Calculated properties

We ran r²SCAN+rVV10 on the etch step (*O)2SiF2 + HF(g) + HF(g) → (*O)SiF3 + *OH + HF(g) (HF breaking the Si-O back bond, with a second HF as the proton's relay; once the site has reacted with 1 HF) on a-SiO$_{2}$ with a surface fluorine concentration of 4.1 at./nm² (at the Si that starts bonded to F at 1.56, F at 1.57, O at 1.60 and O at 1.60 Å, whose 1.60 Å bond breaks, 1.45 nm² cell) (remark: one patch of a glass that a learned potential made; one site of one small amorphous model; the surface is metastable, as it has a lower form; charges from the smooth valence density) and found that its partial charge (Bader) on the reacting silicon at the transition state is 3.28 e and its partial charge (Bader) on the reacting oxygen at the transition state is -1.56 e.

We ran r²SCAN+rVV10 on the etch step (*C)3Si• + PF5(g) → (*C)3SiF + PF4(g) (the dangling bond taking F from PF5) on 4H-SiC(0001), with one H on each top Si atom (0.98 nm² cell) (remark: on the hexagonally stacked one of this polytype's two terraces; charges from the smooth valence density) and found that its partial charge (Bader) on the reacting silicon at the transition state is 2.42 e, its partial charge (Bader) on the reacting phosphorus at the transition state is 3.59 e and its partial charge (Bader) on the reacting fluorine at the transition state is -0.82 e.